First-principles data

When the (001) surface of HfAuIn (Cmcm) (5.1 Å film) is calculated with PBEsol, the work function Φ is 4.01 eV.

We ran r²SCAN on the (0001) surface of VAu$_3$ (P6$_3$/mmc) (9.2 Å film) (remark: not the ground state) and found that its work function Φ is 4.71 eV.

When the (110) surface of BeCu (Pm-3m) (15.1 Å film) is calculated with r²SCAN, the work function Φ is 5.15 eV.

We ran mBEEF on the (100) surface of Ta$_3$Pd (Cmmm) (8.6 Å film) and found that its work function Φ is 3.98 eV.

When the (010) surface of SrCu$_2$In$_5$ (C2/m) (7.8 Å film) is calculated with r²SCAN, the work function Φ is 4.06 eV.

When the (0001) surface of Ir$_3$Al$_4$ (R-3m) (13.5 Å film) is calculated with r²SCAN, the work function Φ is 4.55 eV.

We ran vdW-DF3-opt2 on the (0001) surface of MoPt$_3$Pd$_3$ (P6$_3$/m) (6.7 Å film) and found that its work function Φ is 5.53 eV.

We ran HSE06 on the (100) surface of Ti2Ga3 (P4/m) (9.3 Å film) and found that its work function Φ is 4.05 eV.

We ran rev-vdW-DF2 on the (110) surface of Mo$_2$GeSi$_3$ (P4mm) (9.1 Å film) and found that its work function Φ is 4.45 eV.

We ran optPBE-vdW on the (010) surface of GeSi3C3Sn (Amm2) (10.3 Å film) and found that its work function Φ is 4.99 eV.

When the (010) surface of Sc$_6$Sb$_5$Se (C2/m) (6.1 Å film) is calculated with r²SCAN, the work function Φ is 4.25 eV.

We ran WC on a slab cut parallel to the (001) plane of Co$_2$Pt (about 11 Å thick, with Fe for the outermost Co) and found that its work function Φ is 4.79 eV.

When the (110) surface of AgInBi (F-43m) (9.6 Å film) is calculated with r²SCAN, the work function Φ is 4.12 eV.

We ran HSE06 on the (110) surface of Rh$_4$Pt$_5$Zn (P4/mmm) (3.9 Å film) and found that its work function Φ is 5.46 eV.

We ran r²SCAN on the (10-10) surface of Y$_6$MoSb$_2$ (P-62m) (14.0 Å film) and found that its work function Φ is 2.87 eV.

When a slab cut parallel to the (001) plane of CuSn$_2$ (about 12 Å thick, with Al for the outermost Sn) is calculated with HSE12, the work function Φ is 4.08 eV.

When the (001) surface of Mg$_8$AuAl$_2$ (Immm) (14.3 Å film) is calculated with r2SCAN+rVV10, the work function Φ is 4.10 eV.

We ran r2SCAN+SOC on the (110) surface of HfZrAuAg (P4mm) (9.8 Å film) and found that its work function Φ is 4.28 eV.

We ran r2SCAN+SOC on the (110) surface of ZrAuGa (F-43m) (13.2 Å film) and found that its work function Φ is 3.98 eV.

When a (100) film of Rh4NiZn (about 13 Å thick (on the ordered crystal's own axes), with Co for the outermost Ni) is calculated with HSE12s (remark: doubtful), the work function Φ is 4.67 eV.

When the (110) surface of LaAuIn (Pnma) (8.1 Å film) is calculated with BEEF-vdW, the work function Φ is 3.49 eV.

We ran HSE06 on the (10-10) surface of Mg3RhCu2 (P-3m1) (15.2 Å film) and found that its work function Φ is 3.77 eV.

When the (001) surface of BaAgCrTe3 (P21/m) (9.5 Å film) is calculated with PBEsol, the work function Φ is 4.97 eV.

When the (010) surface of CaRhBi (Pnma) (9.3 Å film) is calculated with PBEsol, the work function Φ is 3.64 eV.

When the (110) surface of RhPt$_2$Al$_3$ (P4/mmm) (6.2 Å film) is calculated with optB86b-vdW, the work function Φ is 5.05 eV.

We ran PBEsol on the (11-20) surface of MgIn$_6$Sn$_2$ (P-3m1) (5.2 Å film) (remark: doubtful) and found that its work function Φ is 4.25 eV.

When a slab cut parallel to the (001) plane of ZrPdIn$_2$ (about 10 Å thick (on the ordered crystal's own axes), with Ga for the outermost In) is calculated with PBEsol, the work function Φ is 4.26 eV.

When the (100) surface of BaIrRhB$_2$ (I-4m2) (3.9 Å film) is calculated with HSE12s, the work function Φ is 4.32 eV.

We ran BEEF-vdW on the (001) surface of LaIrO$_4$ (P2$_1$/c) (7.4 Å film) and found that its work function Φ is 4.73 eV.

When the (100) surface of V$_2$Pd$_5$ (C2/c) (12.1 Å film) is calculated with r²SCAN, the work function Φ is 4.35 eV.

When the (010) surface of PtNi$_5$Al$_6$ (Cmmm) (18.5 Å film) is calculated with PBEsol, the work function Φ is 4.82 eV.

When the (010) surface of Pd$_2$Ni (Immm) (9.2 Å film) is calculated with r²SCAN, the work function Φ is 4.81 eV.